Relaxed structures from a DFT study of interstitial O near the interface of amorphous HfO2 on amorphous InGaZnO4

They can include metastable forms and reference structures, such as a clean host or a free molecule. Learned potentials proposed many of the starting structures, and made any amorphous part.

A periodic cell (Ga20Hf40In20O161Zn20), relaxed in r2SCAN:
261
Lattice="11 0 0 0 11 0 0 0 26.3517" pbc="T T T"
O 7.879 1.063 0.057
O 6.06 8.408 0.108
In 1.733 9.32 0.215
O 4.394 5.71 0.431
O 5.192 0.085 0.452
Ga 0.879 4.349 0.704
O 3.443 8.269 0.657
In 9.544 2.181 0.889
O 10.393 5.618 0.891
Zn 5.26 2.027 0.956
O 0.212 7.979 1.11
O 7.655 9.791 1.522
Zn 6.991 7.524 1.601
O 7.196 5.45 1.676
In 4.837 9.568 1.807
O 0.747 10.306 1.824
In 1.88 1.058 1.894
In 9.711 9.575 1.858
O 0.745 2.856 1.975
O 1.859 5.378 1.96
Zn 7.29 0.609 2.066
O 3.66 2.178 2.124
Ga 9.005 5.533 2.24
In 3.649 6.606 2.198
O 8.799 7.478 2.311
O 6.598 2.418 2.367
Ga 0.659 6.77 2.451
O 9.23 3.684 2.619
O 9.259 0.895 2.671
O 5.362 7.755 2.785
O 3.202 10.47 2.812
Zn 2.974 3.791 2.86
Zn 6.197 4.221 2.85
O 1.993 7.833 3.106
O 5.869 10.842 3.368
O 4.532 4.89 3.46
Ga 1.606 9.62 3.539
Zn 4.304 0.986 3.613
O 10.474 5.949 3.644
Zn 8.177 2.466 3.848
In 0.108 3.853 3.797
O 10.349 9.324 3.934
O 1.204 0.639 4.059
O 2.011 4.022 4.529
O 7.691 5.991 4.509
In 9.136 7.628 4.514
In 10.194 0.404 4.634
In 5.786 7.177 4.754
Ga 6.84 10.369 4.828
O 6.805 3.246 5.043
O 3.666 6.804 4.951
O 7.289 8.642 4.971
O 10.072 2.728 5.196
O 8.167 0.647 5.25
O 3.79 1.763 5.28
O 2.074 9.43 5.395
In 3.648 4.785 5.544
Ga 7.286 4.806 5.851
In 2.128 0.577 5.986
Zn 5.421 2.183 6.044
Ga 2.998 8.007 6.121
O 5.95 0.061 6.314
O 5.675 5.593 6.311
O 9.865 7.647 6.499
O 0.043 10.849 6.537
O 4.778 8.425 6.704
Zn 0.398 8.868 6.787
Ga 10.22 3.312 6.941
Ga 7.63 0.945 7.094
O 1.787 2.237 7.287
O 8.436 4.814 7.323
O 0.032 4.929 7.319
O 1.811 7.491 7.409
Ga 4.889 10.09 7.478
O 3.329 4.626 7.586
Ga 9.713 6.224 7.603
O 6.338 2.223 7.733
Zn 5.563 6.922 7.74
O 3.149 10.642 7.673
O 8.981 2.167 7.774
O 0.445 2.22 7.932
Zn 1.718 5.633 8.045
O 8.417 10.555 8.037
In 10.302 0.4 8.458
O 7.241 7.211 8.678
In 7.687 3.471 8.945
O 0.549 9.564 8.856
O 5.752 10.383 9.047
Zn 2.096 2.264 9.234
Ga 2.351 9.996 9.23
Ga 4.178 4.571 9.288
O 4.522 6.477 9.294
In 7.553 9.152 9.26
Zn 5.458 1.368 9.447
O 10.23 6.717 9.351
O 3.973 2.724 9.627
O 6.089 4.503 10.024
O 3.603 8.909 10.012
O 2.396 5.394 10.118
Ga 10.875 8.367 10.107
O 2.141 0.478 10.256
O 7.115 1.965 10.317
O 10.032 0.941 10.433
O 9.01 3.972 10.548
In 6.324 6.596 10.584
Ga 3.133 7.145 10.556
O 9.241 9.058 10.627
Ga 9.615 5.691 10.776
O 1.349 2.739 11.001
O 1.371 7.897 11.086
O 6.461 8.748 11.084
Ga 4.89 9.816 11.108
O 5.028 0.639 11.304
In 8.254 0.635 11.378
Zn 0.627 0.636 11.541
In 3.396 1.841 11.621
O 8.178 6.433 11.638
Zn 6.718 3.324 11.735
Ga 1.697 4.412 11.658
O 10.983 5.206 11.904
O 4.522 6.749 11.899
O 3.48 3.919 12.185
In 9.841 3.222 12.422
O 0.273 9.957 12.543
In 8.565 8.446 12.578
O 4.21 9.4 12.793
O 7.917 2.164 12.899
Ga 4.444 5.238 12.911
Ga 1.047 8.331 12.968
O 7.988 10.487 13.034
O 10.77 1.564 13.198
O 6.17 4.531 13.15
O 2.639 1.002 13.351
O 1.999 6.69 13.448
O 10.378 7.492 13.367
Zn 5.503 8.246 13.497
O 1.167 3.927 13.604
Zn 7.756 5.778 13.715
O 7.198 7.607 13.854
O 9.379 4.589 13.98
Zn 10.305 10.723 13.961
Hf 0.207 5.723 14.13
Zn 3.275 10.311 14.169
Hf 1.419 2.131 14.466
Hf 7.412 0.955 14.627
O 4.251 5.52 14.739
O 1.833 8.858 14.738
O 5.643 2.252 15.059
Hf 2.974 7.136 15.27
O 4.694 8.219 15.328
Hf 5.662 4.229 15.403
O 8.977 10.875 15.37
O 0.668 0.316 15.516
O 8.42 2.346 15.725
O 7.338 5.191 15.675
O 6.085 10.825 15.728
O 2.872 2.621 15.846
O 1.633 5.658 15.828
O 0.082 2.79 15.932
O 10.182 6.011 15.911
O 3.345 10.728 16.07
Hf 9.182 4.257 16.195
Hf 4.515 1.263 16.521
Hf 9.994 1.153 16.571
Hf 1.298 9.735 16.719
Hf 5.833 9.035 16.776
O 7.511 8.045 16.923
O 2.391 7.854 17.137
O 10.794 8.258 17.127
O 5.374 4.269 17.335
Hf 0.588 6.41 17.445
Hf 1.76 3.352 17.48
O 10.88 4.338 17.65
O 10.477 10.602 17.82
O 5.083 7.399 17.908
O 5.845 1.464 18.03
O 8.303 4.612 17.962
Hf 6.744 6.103 18.144
Hf 9.034 8.751 18.136
O 9.328 1.983 18.298
O 3.464 2.274 18.261
O 2.241 10.261 18.353
O 5.098 9.916 18.524
O 2.109 5.144 18.55
O 7.955 10.402 18.552
O 1.021 1.979 18.659
Hf 3.54 8.495 19.008
Hf 5.211 3.209 19.148
O 8.114 7.179 19.194
Hf 9.825 3.783 19.304
O 10.585 6.125 19.318
Hf 9.665 0.424 19.638
Hf 6.306 0.247 19.741
Hf 2.554 0.84 19.679
O 5.841 5.285 19.695
O 1.661 7.77 19.684
O 9.976 8.925 19.971
O 6.841 2.497 20.151
O 4.556 1.27 20.367
Hf 1.386 5.764 20.372
O 8.636 4.782 20.545
O 0.507 0.168 20.608
O 2.993 9.922 20.611
O 0.426 4.031 20.718
O 4.262 7.591 20.65
O 9.684 2.206 20.76
O 4.158 3.828 20.783
O 8.105 0.169 20.917
Hf 9.261 6.698 20.91
Hf 0.793 9.121 21.035
O 2.268 1.993 21.378
O 5.982 9.921 21.437
Hf 4.678 5.716 21.582
Hf 7.53 3.533 21.723
O 0.166 7.024 21.748
O 7.898 7.833 21.849
Hf 0.378 2.235 21.865
O 2.553 5.929 21.983
Hf 4.181 9.22 22.246
Hf 4.122 2.331 22.313
O 6.52 5.202 22.277
Hf 7.895 9.781 22.39
O 2.081 8.685 22.598
O 10.068 9.552 22.564
O 4.027 0.22 22.83
O 6.158 2.415 22.862
O 8.969 5.666 22.863
O 5.091 7.384 23.08
O 4.157 4.288 23.204
O 8.705 2.907 23.25
O 0.609 0.815 23.444
Hf 1.535 6.96 23.448
O 0.404 3.398 23.509
Hf 7.253 6.727 23.549
O 8.514 0.121 24.007
O 7.251 8.764 24.112
O 3.262 2.118 24.285
Hf 9.695 4.423 24.335
Hf 10.396 10.421 24.365
O 3.964 9.263 24.501
O 6.122 0.31 24.556
Hf 7.305 2.002 24.572
O 0.1 6.021 24.6
O 2.96 6.339 24.698
Hf 4.123 0.24 24.856
O 5.896 5.84 24.872
O 0.613 8.628 24.872
Hf 1.202 2.067 24.993
Hf 4.011 4.35 25.17
O 8.484 6.349 25.266
Hf 4.589 7.419 25.308
O 8.248 3.607 25.61
O 5.584 3.064 25.696
Hf 7.272 10.03 25.783
O 10.789 0.819 25.913
O 10.749 3.357 25.912
Hf 10.156 7.28 25.86
O 9.302 9.255 25.889
O 2.265 3.691 25.996
O 2.378 0.383 26.094
Zn 6.891 4.866 26.221

A periodic cell (Ga20Hf40In20O161Zn20), relaxed in r2SCAN:
261
Lattice="11 0 0 0 11 0 0 0 26.3517" pbc="T T T"
O 7.887 1.127 0.076
O 6.052 8.456 0.107
In 1.711 9.349 0.24
O 4.396 5.747 0.401
O 5.172 0.135 0.464
O 3.438 8.312 0.646
Ga 0.856 4.373 0.694
O 10.354 5.614 0.831
Zn 5.215 2.076 0.904
In 9.602 2.162 0.898
O 0.197 7.975 1.135
O 7.703 9.825 1.48
O 7.193 5.472 1.612
Zn 6.952 7.531 1.587
In 4.832 9.597 1.804
In 1.878 1.082 1.927
O 1.827 5.416 1.948
In 9.713 9.5 1.871
O 0.753 10.315 1.886
Zn 7.281 0.637 2.031
O 0.685 2.849 1.957
O 3.605 2.265 2.078
Ga 9.003 5.569 2.198
In 3.64 6.631 2.15
O 8.746 7.48 2.313
O 6.422 2.416 2.455
Ga 0.68 6.816 2.518
O 9.203 3.73 2.594
O 9.178 1.01 2.748
Zn 6.137 4.291 2.725
O 5.335 7.783 2.787
Zn 2.952 3.859 2.901
O 3.259 10.57 2.865
O 2.033 7.893 3.102
O 5.933 10.838 3.311
O 4.525 4.987 3.404
Zn 4.484 1.13 3.484
O 10.448 5.972 3.625
Ga 1.71 9.681 3.591
Zn 8.133 2.521 3.752
In 0.047 3.856 3.79
O 10.187 9.318 3.946
O 1.196 0.595 4.133
O 1.926 4.098 4.53
O 7.624 5.977 4.503
In 9.03 7.62 4.545
In 10.128 0.371 4.627
In 5.684 7.1 4.748
O 4.079 2.474 4.93
Ga 6.737 10.327 4.874
O 3.583 6.724 5.022
O 7.006 3.199 5.127
O 7.167 8.594 5.053
O 10.23 2.612 5.234
O 8.11 0.518 5.375
O 2.019 9.383 5.448
In 3.617 4.687 5.603
Ga 7.295 4.813 5.888
O 5.532 0.081 6.042
Zn 5.65 2.081 6.029
In 1.887 0.51 6.165
O 3.421 1.976 6.189
Ga 2.932 7.948 6.175
O 5.626 5.515 6.325
O 9.856 7.508 6.491
O 10.883 10.722 6.55
O 4.692 8.394 6.741
Zn 0.312 8.785 6.824
Ga 10.661 3.063 6.973
Ga 7.909 1.001 7.161
O 8.319 4.896 7.426
Ga 4.776 10.115 7.402
O 0.064 4.78 7.455
O 1.742 7.459 7.474
O 3.233 4.543 7.645
Ga 9.735 6.097 7.62
O 0.939 1.883 7.711
O 6.519 2.112 7.737
Zn 5.533 6.907 7.727
O 3.037 10.616 7.746
O 9.231 2.2 7.834
Zn 1.708 5.636 8.158
O 8.502 10.617 8.202
In 10.444 0.415 8.567
O 7.183 7.237 8.684
In 7.768 3.463 8.945
O 0.545 9.54 8.898
O 5.753 10.384 8.903
Zn 2.074 2.263 9.168
In 7.514 9.165 9.244
Ga 4.186 4.516 9.289
O 4.505 6.423 9.293
Ga 2.341 9.936 9.321
Zn 5.504 1.316 9.407
O 10.238 6.672 9.361
O 3.96 2.644 9.56
O 6.089 4.458 10.013
O 3.637 8.868 10.043
Ga 10.853 8.329 10.121
O 2.389 5.383 10.163
O 2.143 0.433 10.321
O 7.142 1.947 10.306
O 10.067 0.987 10.518
O 8.994 3.961 10.599
In 6.324 6.575 10.56
Ga 3.147 7.111 10.58
O 9.228 9.038 10.633
Ga 9.623 5.674 10.806
O 1.37 2.726 10.964
O 1.378 7.905 11.085
O 6.461 8.76 11.083
Ga 4.883 9.783 11.158
O 5.059 0.598 11.273
In 8.252 0.595 11.368
Zn 0.659 0.62 11.608
In 3.412 1.801 11.572
O 8.171 6.421 11.636
Zn 6.743 3.311 11.715
Ga 1.715 4.374 11.671
O 10.993 5.17 11.918
O 4.552 6.727 11.909
O 3.53 3.88 12.136
In 9.84 3.176 12.423
In 8.569 8.43 12.577
O 0.266 9.938 12.573
O 4.21 9.369 12.829
O 7.92 2.133 12.9
Ga 4.472 5.197 12.896
Ga 1.051 8.317 12.974
O 8.031 10.474 13.054
O 10.794 1.56 13.245
O 6.198 4.505 13.152
O 2.665 0.994 13.335
O 2.011 6.683 13.445
O 10.387 7.459 13.35
Zn 5.51 8.202 13.51
O 1.232 3.917 13.597
Zn 7.774 5.759 13.701
O 7.214 7.59 13.862
O 9.401 4.564 13.979
Zn 10.29 10.71 13.974
Hf 0.225 5.699 14.118
Zn 3.276 10.306 14.181
Hf 1.459 2.122 14.468
Hf 7.435 0.954 14.634
O 4.263 5.502 14.72
O 1.843 8.845 14.744
O 5.671 2.247 15.072
Hf 2.986 7.12 15.265
O 4.709 8.195 15.339
Hf 5.679 4.225 15.401
O 8.989 10.871 15.399
O 0.695 0.311 15.524
O 8.455 2.348 15.718
O 7.355 5.187 15.667
O 6.097 10.822 15.726
O 2.911 2.617 15.846
O 1.654 5.639 15.829
O 0.127 2.796 15.933
O 10.203 6.009 15.898
O 3.363 10.718 16.076
Hf 9.196 4.26 16.189
Hf 4.536 1.256 16.525
Hf 10.028 1.161 16.57
Hf 1.312 9.73 16.718
Hf 5.844 9.037 16.773
O 7.524 8.05 16.919
O 2.403 7.846 17.134
O 10.804 8.258 17.121
O 5.392 4.286 17.335
Hf 0.601 6.411 17.434
Hf 1.779 3.359 17.47
O 10.894 4.342 17.646
O 10.491 10.604 17.823
O 5.099 7.408 17.917
O 5.867 1.478 18.03
O 8.316 4.619 17.956
Hf 6.756 6.109 18.139
Hf 9.046 8.761 18.127
O 9.345 1.99 18.289
O 3.481 2.279 18.26
O 2.251 10.265 18.354
O 2.123 5.148 18.547
O 5.109 9.932 18.516
O 7.967 10.41 18.556
O 1.038 1.985 18.65
Hf 3.555 8.504 19.001
Hf 5.224 3.222 19.145
O 8.127 7.189 19.186
Hf 9.839 3.791 19.297
O 10.603 6.135 19.31
Hf 9.677 0.434 19.633
Hf 6.321 0.261 19.737
Hf 2.569 0.851 19.673
O 5.854 5.297 19.694
O 1.679 7.78 19.682
O 9.988 8.927 19.969
O 6.856 2.516 20.151
O 4.572 1.286 20.366
Hf 1.398 5.771 20.363
O 8.65 4.798 20.529
O 0.518 0.177 20.606
O 4.276 7.607 20.643
O 3.008 9.938 20.606
O 9.705 2.214 20.743
O 0.437 4.042 20.718
O 4.165 3.842 20.776
O 8.118 0.187 20.917
Hf 9.276 6.716 20.895
Hf 0.81 9.131 21.019
O 2.28 2.001 21.376
O 5.995 9.938 21.431
Hf 4.686 5.734 21.57
Hf 7.545 3.559 21.715
O 0.177 7.04 21.74
O 7.916 7.854 21.84
Hf 0.389 2.243 21.861
O 2.564 5.948 21.973
Hf 4.194 9.245 22.237
Hf 4.134 2.349 22.309
O 6.525 5.222 22.269
Hf 7.907 9.799 22.385
O 2.087 8.711 22.592
O 10.072 9.566 22.565
O 4.046 0.248 22.828
O 8.973 5.667 22.843
O 6.174 2.442 22.863
O 5.093 7.41 23.064
O 8.743 2.896 23.212
O 4.159 4.305 23.194
O 0.619 0.828 23.45
Hf 1.546 6.982 23.433
O 0.433 3.409 23.501
Hf 7.261 6.751 23.53
O 8.523 0.136 24.024
O 7.239 8.79 24.101
O 3.269 2.137 24.294
Hf 9.718 4.428 24.299
Hf 10.414 10.421 24.362
O 3.975 9.289 24.483
O 6.13 0.344 24.576
Hf 7.332 2.022 24.55
O 0.112 6.032 24.573
O 2.97 6.365 24.684
O 5.898 5.884 24.849
Hf 4.129 0.257 24.858
O 0.636 8.64 24.881
Hf 1.216 2.075 24.996
Hf 3.995 4.386 25.157
O 8.486 6.406 25.233
Hf 4.597 7.454 25.284
O 8.244 3.652 25.536
O 5.588 3.123 25.687
Hf 10.168 7.278 25.84
Hf 7.303 10.049 25.769
O 10.809 0.806 25.929
O 10.745 3.351 25.893
O 9.319 9.253 25.862
O 2.25 3.727 25.988
O 2.383 0.397 26.108
Zn 6.893 4.886 26.162

A periodic cell (Ga20Hf40In20O161Zn20, charge -1, net moment 1 μB), relaxed in r2SCAN:
261
Lattice="11 0 0 0 11 0 0 0 26.3517" pbc="T T T"
O 7.907 1.123 0.055
O 6.036 8.473 0.065
In 1.707 9.387 0.225
O 4.378 5.738 0.321
O 5.165 0.203 0.456
O 3.43 8.343 0.601
Ga 0.836 4.344 0.716
O 10.356 5.575 0.819
In 9.6 2.123 0.944
Zn 5.223 2.125 1.057
O 0.295 7.938 1.143
O 7.586 9.856 1.527
O 7.191 5.495 1.573
Zn 6.96 7.556 1.55
In 4.863 9.67 1.791
O 0.668 2.807 1.942
In 9.679 9.58 1.882
O 0.773 10.293 1.897
In 1.901 1.082 1.966
O 1.818 5.362 1.998
In 3.615 6.65 2.007
Zn 7.281 0.691 2.103
Ga 8.991 5.529 2.153
O 8.807 7.492 2.155
O 3.643 2.26 2.282
O 6.635 2.515 2.379
O 9.198 3.674 2.608
Ga 0.693 6.81 2.554
O 9.284 0.815 2.657
O 5.269 7.826 2.691
O 3.235 10.526 2.838
Zn 3.094 3.953 2.988
Zn 6.312 4.314 2.987
O 2.095 7.794 3.204
O 4.607 5.144 3.326
O 5.821 10.975 3.38
O 10.424 5.951 3.61
Ga 1.733 9.62 3.599
Zn 4.239 1.048 3.798
In 0.044 3.836 3.752
O 10.244 9.217 3.933
Zn 8.181 2.521 3.973
O 7.505 5.848 4.017
O 1.221 0.572 4.143
O 1.929 3.941 4.54
In 5.581 6.984 4.546
In 8.961 7.56 4.472
In 10.178 0.288 4.61
O 7.139 8.584 4.706
Ga 6.765 10.321 4.794
O 10.107 2.615 5.146
O 6.75 3.232 5.089
O 8.154 0.559 5.233
O 3.677 6.424 5.434
O 2.187 9.377 5.425
O 3.676 1.806 5.501
In 3.284 4.432 5.967
In 2.005 0.523 6.147
O 6.614 6.345 6.188
Ga 2.925 7.879 6.23
Zn 5.394 2.138 6.264
Ga 6.837 4.561 6.329
O 5.914 10.983 6.309
O 9.714 7.433 6.452
O 10.96 10.632 6.499
O 4.644 8.423 6.791
Zn 0.21 8.7 6.822
Ga 10.549 3.03 6.913
Ga 7.756 0.771 7.083
O 5.134 4.137 7.064
O 10.885 4.764 7.402
O 1.625 7.421 7.428
O 8.229 4.679 7.546
Ga 4.811 10.088 7.494
O 0.944 1.894 7.554
Ga 9.497 6.046 7.609
O 9.213 2.019 7.744
Zn 5.619 7.023 7.714
O 6.567 1.987 7.813
O 3.095 10.697 7.794
O 2.704 4.306 7.941
O 8.52 10.43 8.079
Zn 1.408 5.716 8.363
In 10.44 0.362 8.467
O 7.26 7.181 8.772
Zn 2.046 2.686 8.945
Ga 4.503 4.317 8.906
O 0.522 9.498 8.862
In 7.894 3.216 9.035
O 5.745 10.284 9.047
O 4.527 6.224 9.153
O 10.216 6.645 9.335
In 7.545 9.125 9.326
Ga 2.317 9.908 9.323
O 4.027 2.559 9.446
Zn 5.533 1.241 9.475
O 3.653 8.776 9.93
O 6.202 4.328 10.03
Ga 10.839 8.319 10.127
O 2.101 5.611 10.24
O 2.101 0.305 10.421
O 10.068 0.909 10.435
O 7.18 1.792 10.405
In 6.325 6.445 10.544
Ga 3.167 7.066 10.527
O 9.091 3.882 10.612
O 9.224 9.023 10.694
O 1.379 2.79 10.783
Ga 9.614 5.636 10.791
O 1.366 8.059 11.11
O 6.442 8.68 11.133
Ga 4.872 9.748 11.094
O 4.981 0.569 11.307
In 3.305 1.784 11.422
In 8.363 0.512 11.462
Zn 0.602 0.521 11.588
Ga 1.675 4.401 11.618
Zn 6.691 3.196 11.746
O 8.165 6.357 11.652
O 4.557 6.658 11.836
O 10.942 5.17 11.965
O 3.47 3.862 12.072
In 9.831 3.189 12.484
In 8.559 8.381 12.628
O 0.15 9.926 12.643
O 4.145 9.298 12.76
Ga 4.435 5.14 12.851
O 7.937 2.102 12.952
Ga 1.02 8.332 12.976
O 6.158 4.444 13.15
O 8.018 10.429 13.142
O 10.802 1.542 13.203
O 2.672 1.021 13.297
O 10.369 7.443 13.386
Zn 5.486 8.173 13.435
O 1.982 6.689 13.45
O 1.21 3.9 13.568
Zn 7.732 5.713 13.676
O 7.168 7.54 13.869
O 9.372 4.566 14.02
Hf 0.22 5.695 14.121
Zn 3.284 10.32 14.109
Zn 10.265 10.719 14.058
Hf 1.476 2.115 14.439
Hf 7.438 0.962 14.685
O 4.236 5.504 14.673
O 1.834 8.859 14.735
O 5.678 2.255 15.106
Hf 2.974 7.128 15.243
O 4.7 8.194 15.304
Hf 5.64 4.237 15.4
O 0.696 0.335 15.534
O 8.986 10.895 15.483
O 7.32 5.19 15.671
O 6.084 10.832 15.747
O 8.469 2.366 15.752
O 2.919 2.631 15.829
O 1.655 5.633 15.837
O 0.141 2.823 15.916
O 10.199 6.028 15.907
O 3.361 10.725 16.025
Hf 9.176 4.286 16.194
Hf 4.521 1.258 16.53
Hf 10.053 1.204 16.612
Hf 5.817 9.035 16.748
Hf 1.322 9.743 16.701
O 7.512 8.08 16.911
O 2.397 7.86 17.123
O 10.8 8.286 17.115
O 5.358 4.314 17.337
Hf 1.77 3.385 17.44
Hf 0.591 6.431 17.428
O 10.876 4.353 17.648
O 10.487 10.625 17.848
O 5.08 7.424 17.908
O 5.858 1.501 18.038
O 8.294 4.643 17.961
Hf 6.744 6.129 18.134
Hf 9.039 8.796 18.118
O 9.324 2.01 18.317
O 3.465 2.301 18.254
O 2.27 10.293 18.33
O 2.108 5.168 18.542
O 5.101 9.95 18.502
O 1.02 1.989 18.597
O 7.959 10.435 18.575
Hf 3.545 8.528 18.996
Hf 5.213 3.246 19.143
O 8.116 7.216 19.174
Hf 9.825 3.815 19.303
O 10.591 6.158 19.301
Hf 6.308 0.281 19.735
Hf 9.662 0.453 19.651
Hf 2.542 0.877 19.665
O 5.838 5.33 19.69
O 1.665 7.807 19.676
O 9.971 8.939 19.968
O 6.838 2.552 20.17
O 4.553 1.31 20.36
Hf 1.389 5.797 20.356
O 8.63 4.824 20.521
O 0.513 0.196 20.595
O 4.264 7.636 20.64
O 2.988 9.966 20.603
O 0.426 4.068 20.714
O 9.698 2.24 20.76
O 4.144 3.873 20.76
O 8.099 0.218 20.93
Hf 9.261 6.74 20.882
Hf 0.792 9.154 21.022
O 2.258 2.031 21.369
O 5.98 9.959 21.432
Hf 4.678 5.762 21.563
Hf 7.546 3.588 21.737
O 0.159 7.056 21.733
O 7.908 7.87 21.838
Hf 0.374 2.289 21.886
O 2.549 5.979 21.965
Hf 4.173 9.284 22.24
Hf 4.124 2.374 22.293
O 6.516 5.253 22.264
Hf 7.897 9.813 22.388
O 2.065 8.735 22.596
O 10.067 9.587 22.553
O 4.037 0.29 22.825
O 8.964 5.661 22.833
O 6.166 2.476 22.88
O 5.078 7.45 23.063
O 8.754 2.909 23.227
O 4.149 4.329 23.171
O 0.599 0.846 23.449
Hf 1.513 7.001 23.432
O 0.429 3.445 23.52
Hf 7.282 6.764 23.547
O 8.524 0.153 24.016
O 7.275 8.806 24.109
O 3.251 2.179 24.28
Hf 9.684 4.474 24.346
Hf 10.401 10.434 24.367
O 3.967 9.34 24.471
O 6.132 0.349 24.561
Hf 7.347 2.027 24.553
O 0.099 6.063 24.6
O 2.949 6.384 24.658
O 5.914 5.912 24.834
Hf 4.133 0.309 24.866
O 0.602 8.663 24.886
Hf 1.188 2.079 25.006
Hf 3.944 4.369 25.129
O 8.517 6.423 25.217
Hf 4.591 7.475 25.233
O 8.163 3.702 25.511
O 5.51 3.121 25.744
Hf 7.285 10.078 25.789
O 10.822 0.779 25.928
O 10.694 3.322 25.901
Hf 10.166 7.303 25.902
O 9.312 9.294 25.939
O 2.216 3.726 25.996
O 2.394 0.448 26.124
Zn 6.731 4.809 26.209
